First-principles data

Crystal, Symmetry, Method, Result
Nb5VRu4, C2/m, r²SCAN, C11 345 GPa; C12 157 GPa; C13 160 GPa; C22 353 GPa; C23 185 GPa; C33 344 GPa
Ni2SeS, Cmm2, r²SCAN, C44 20.2 GPa; C55 18.7 GPa; C66 23.3 GPa